Simulation summary

At the DFT (r2SCAN) level, a neutral K vacancy in K2CaC2O6 in C2/m (33-atom cell) (remark: doubtful: the moment doesn't fit the electron count, so bands are partly filled on this k-mesh) shows a total spin moment m$_{s}$ of the cell of 0.783 μB and a maximum atom-resolved spin moment of 0.069 μB. At the DFT-PBEsol level, Sr substituting for Rb (site 1 of 2) in Rb2CaSnCl6 in R3 (1 in 6) shows a total spin moment m$_{s}$ of the cell of 1 μB and a maximum atom-resolved spin moment of 0.258 μB. According to DFT (r2SCAN), Cd substituting for Al in LuAP in R3c, #161 (25% Cd-doped) has a total spin moment m$_{s}$ of the cell of 0.999 μB and a maximum atom-resolved spin moment of 0.110 μB. According to DFT-PBE, neutral interstitial Y in beta-yttrium pyrosilicate in C2/m, #12 (33-atom host supercell) has a total spin moment m$_{s}$ of the cell of 1 μB and a maximum atom-resolved spin moment of 0.066 μB. According to HSEsol, a neutral H interstitial in BaAgBi in P63/mmc (24-atom cell) (remark: doubtful) has a total spin moment m$_{s}$ of the cell of 1 μB. According to DFT (r2SCAN), Si substituting for Ga (next to 1 As and 3 P) in InGa2PAs2 in P3m1 (1 in 8) (remark: doubtful) has a total spin moment m$_{s}$ of the cell of 0.314 μB and a maximum atom-resolved spin moment of 0.040 μB. At the DFT (r2SCAN) level, the neutral As vacancy in Ca$_{2}$AsCl in P3m1, #156 (36-atom host supercell) shows a total spin moment m$_{s}$ of the cell of 1 μB and a maximum atom-resolved spin moment of 0.026 μB. According to DFT (LDA), neutral H in an interstitial position in thortveitite-type magnesium pyroarsenate in C2/m, #12 (33-atom host supercell) has a total spin moment m$_{s}$ of the cell of 1 μB and a maximum atom-resolved spin moment of 0.533 μB. According to PBE+U, Sn substituting for Ge in MgCoGeO$_{4}$ in Imma, #74 (sublattice concentration 1/4) has a total spin moment m$_{s}$ of the cell of 0.000 μB and a maximum atom-resolved spin moment of 2.729 μB. According to DFT-PBEsol, the neutral N vacancy (next to 2 Si) in HfSi$_{5}$N$_{8}$ in I$\bar{4}$, #82 (28-atom host supercell) has a total spin moment m$_{s}$ of the cell of 0.999 μB and a maximum atom-resolved spin moment of 0.172 μB. According to vdW-DF-cx, Pb substituting for Ga in β-GaAlO$_{3}$ (25% Pb-doped) (remark: doubtful: the moment doesn't fit the electron count, so bands are partly filled on this k-mesh) has a total spin moment m$_{s}$ of the cell of 0.682 μB and a maximum atom-resolved spin moment of 0.175 μB. At the WC level, Bi substituting for S in NaLuS2 in R-3m (1 in 14) shows a total spin moment m$_{s}$ of the cell of 1 μB and a maximum atom-resolved spin moment of 0.482 μB. At the hybrid DFT (HSE06) level, Br substituting for S in stannite copper manganese tin sulfide in I$\bar{4}$2m, #121 (25% Br-doped) shows a total spin moment m$_{s}$ of the cell of 4.037 μB and a maximum atom-resolved spin moment of 4.152 μB. According to DFT (r2SCAN), Sc substituting for Zr in barium zirconate in I4/mcm, #140 (sublattice concentration 1/6) (remark: doubtful: the moment doesn't fit the electron count, so bands are partly filled on this k-mesh) has a total spin moment m$_{s}$ of the cell of 0.770 μB and a maximum atom-resolved spin moment of 0.068 μB. According to DFT-PBE, the neutral Ga vacancy in Cu$_{2}$GaAlO$_{4}$ in P$\bar{3}$m1, #164 (32-atom host supercell) has a total spin moment m$_{s}$ of the cell of 3 μB and a maximum atom-resolved spin moment of 0.227 μB. According to DFT-PBEsol, N substituting for O in yttrium orthoaluminate in R$\bar{3}$c, #167 (16.7% N-doped) has a total spin moment m$_{s}$ of the cell of 1 μB and a maximum atom-resolved spin moment of 0.682 μB. According to DFT-PBE, As substituting for S (next to 3 W) in WMoS$_{2}$Te$_{2}$ in P3m1, #156 (25% As-doped) (remark: doubtful) has a total spin moment m$_{s}$ of the cell of 0.438 μB and a maximum atom-resolved spin moment of 0.231 μB. According to DFT (r2SCAN), O substituting for N (site 4 of 8) in SnSi$_{5}$N$_{8}$ in Pm, #6 (6.25% O-doped) has a total spin moment m$_{s}$ of the cell of 0.999 μB and a maximum atom-resolved spin moment of 0.271 μB. According to DFT-PBEsol, Pb substituting for Li in RbLiO in P6$_{3}$/mmc, #194 (sublattice concentration 1/8) (remark: doubtful) has a total spin moment m$_{s}$ of the cell of 1 μB. At the DFT-PBEsol level, C substituting for N in GaAl$_{3}$N$_{4}$ in P$\bar{4}$3m, #215 (sublattice concentration 1/16) (remark: doubtful: the moment doesn't fit the electron count, so bands are partly filled on this k-mesh) shows a total spin moment m$_{s}$ of the cell of 0.525 μB and a maximum atom-resolved spin moment of 0.116 μB. According to DFT (r2SCAN), P substituting for Se in Mg$_{4}$SeTe$_{3}$ in P$\bar{4}$m2, #115 (sublattice concentration 1/4) has a total spin moment m$_{s}$ of the cell of 1.002 μB and a maximum atom-resolved spin moment of 0.313 μB. According to HSE03, Al substituting for Si (site 3 of 3) in HfSiC2 in P3m1 (1 in 9) (remark: doubtful) has a total spin moment m$_{s}$ of the cell of 0.000 μB and a maximum atom-resolved spin moment of 0.044 μB. According to PBE+D3(BJ), Bi substituting for Pt (site 2 of 2) in SnPtS$_{2}$Se$_{2}$ in P3m1, #156 (25% Bi-doped) (remark: doubtful) has a total spin moment m$_{s}$ of the cell of 0.117 μB and a maximum atom-resolved spin moment of 0.056 μB. According to RPBE, S substituting for F in rutile MgF2 in P42/mnm (under +1.5% of biaxial strain in the (001) plane, 1 in 16) has a total spin moment m$_{s}$ of the cell of 1 μB and a maximum atom-resolved spin moment of 0.464 μB. According to PBE+D3(BJ), Sn substituting for Al (5-fold site) in andalusite (Al$_{2}$SiO$_{5}$) (sublattice concentration 1/8) has a total spin moment m$_{s}$ of the cell of 0.994 μB and a maximum atom-resolved spin moment of 0.706 μB. According to DFT (LDA), W substituting for Ta (site 2 of 2) in LaYTa2O8 in P2 (1 in 4) has a total spin moment m$_{s}$ of the cell of 0.999 μB. At the WC level, the neutral P vacancy in hexagonal gallium phosphide (36-atom host supercell) (remark: doubtful) shows a total spin moment m$_{s}$ of the cell of 0.216 μB and a maximum atom-resolved spin moment of 0.034 μB. At the DFT-PBEsol level, C substituting for N (next to 1 Ge and 3 Si) in GeSi$_{2}$N$_{4}$ in Imma, #74 (sublattice concentration 1/16) (remark: doubtful) shows a total spin moment m$_{s}$ of the cell of 0.455 μB and a maximum atom-resolved spin moment of 0.111 μB. According to DFT-PBE, B substituting for Si (site 1 of 2) in HfSnSi2O8 in I-4m2 (12.5% B) has a total spin moment m$_{s}$ of the cell of 1 μB and a maximum atom-resolved spin moment of 0.157 μB. According to DFT-PBE, the neutral N vacancy (site 3 of 4) in Mg$_{2}$GeSiN$_{4}$ in Pc, #7 (32-atom host supercell) has a total spin moment m$_{s}$ of the cell of 1 μB and a maximum atom-resolved spin moment of 0.140 μB. According to DFT-PBE, a substitutional Al impurity at the Ni site (Al(Ni)) in C2 Co1 Ni1 O6 in R-3, No. 148 (1 out of 4) (remark: doubtful) has a total spin moment m$_{s}$ of the cell of 5 μB. According to DFT (LDA), a neutral F vacancy (2-fold site) in TlAlF4 in I4/mcm (24-atom cell) (remark: doubtful: the moment doesn't fit the electron count, so bands are partly filled on this k-mesh) has a total spin moment m$_{s}$ of the cell of 0.794 μB and a maximum atom-resolved spin moment of 0.054 μB.